When monoclinic Au-Zn compound Au$_{3}$Zn$_{2}$ [C2/m, #12] is calculated with SG4, the average DOS within approximately ±0.4 eV of the Fermi level is 0.245 states/eV per atom.
We ran HISS on orthorhombic Ti-Ta-Cu compound TiTaCu$_{4}$ [Immm, #71] and found that its average DOS within approximately ±0.4 eV of the Fermi level is 0.295 states/eV per atom.
When tetragonal Ge1 Si7 Ta1 W3 [P4mm, #99] is calculated with vdW-DF3-opt2, the average DOS within approximately ±0.4 eV of the Fermi level is 0.198 states/eV per atom.
When tetragonal La4 S2 Se1 Sn1 [I-4m2, #119] is calculated with hybrid DFT (HSE06), the average DOS within approximately ±0.4 eV of the Fermi level is 0.349 states/eV per atom, the VRH shear modulus G is 39.10 GPa, the E$_{VRH}$ is 98.56 GPa, the highest zone-center phonon frequency of the computed cell is 244.7 1/cm, the La$_{4}$SnSe$_{3}$–La$_{4}$SnS$_{3}$ mixing energy (I4/mmm endmembers as reference) is 1.247 meV atom⁻¹ and the Poisson's ratio (Voigt–Reuss–Hill average) is 0.260.
We ran DFT-PBEsol on tetragonal Ag-Au-In compound AgAuIn$_{4}$ [P4/mmm, #123] and found that its average DOS within approximately ±0.4 eV of the Fermi level is 0.339 states/eV per atom, its highest zone-center phonon frequency of the computed cell is 153.7 1/cm and its AuIn$_{2}$–AgIn$_{2}$ mixing energy (Fm-3m endmembers as reference) is 0.593 meV atom⁻¹.
We ran DFT (r2SCAN) on rhombohedral ZrV$_{2}$N$_{3}$ (zirconium vanadium nitride) [R32, #155] (keeping the ZrNb$_{2}$N$_{3}$ lattice) and found that its average DOS within approximately ±0.4 eV of the Fermi level is 0.394 states/eV per atom, its spin polarisation in the vicinity of the Fermi level is -27.18 % and its highest spin moment of any atom is 1.599 μB.
We ran DFT (r2SCAN) on tetragonal Fe-Co-In-Sn compound Fe$_{8}$Co$_{2}$InSn [I4/mmm, #139] and found that its average DOS within approximately ±0.4 eV of the Fermi level is 0.641 states/eV per atom, its spin polarisation in the vicinity of the Fermi level is -52.87 % and its highest spin moment of any atom is 2.936 μB.
We ran hybrid DFT (HSE06) on monoclinic CoNiTe$_{4}$ (cobalt nickel telluride) [P2/m, #10] and found that its average DOS within approximately ±0.4 eV of the Fermi level is 0.276 states/eV per atom.
When orthorhombic V-Mo-Mn-Cr compound V$_{6}$Mo$_{3}$MnCr$_{2}$ [Cmmm, #65] ([010] axis strained uniaxially by -1.2%) is calculated with DFT-PBEsol, the average DOS within approximately ±0.4 eV of the Fermi level is 0.757 states/eV per atom, the E(ε) − E(0) is 1.043 meV atom⁻¹ and the longitudinal stress in uniaxial tension (+) or compression (−) is -2.186 GPa.
When Sc3CSn [Pm-3m] is calculated with DFT (r2SCAN), the average DOS within approximately ±0.4 eV of the Fermi level is 0.449 states/eV per atom, the VRH shear modulus G is 87.63 GPa, the E$_{VRH}$ is 206.7 GPa, the elastic stiffness coefficient c$_{11}$ is 235.2 GPa, the elastic stiffness coefficient c$_{12}$ is 43.49 GPa and the elastic stiffness coefficient c$_{44}$ is 82.53 GPa.
When tetragonal YHfSb (yttrium hafnium antimonide) [I4/mmm, #139] is calculated with DFT (r2SCAN), the average DOS within approximately ±0.4 eV of the Fermi level is 0.885 states/eV per atom and the highest zone-center phonon frequency of the computed cell is 182.8 1/cm.
When In2CuGa3O6 [C2/m] (-1.5% biaxial strain in the (001) plane) is calculated with DFT-PBEsol, the average DOS within approximately ±0.4 eV of the Fermi level is 0.214 states/eV per atom, the E(ε) − E(0) is 5.269 meV atom⁻¹ and the mean biaxial stress (tension positive) is -4.742 GPa.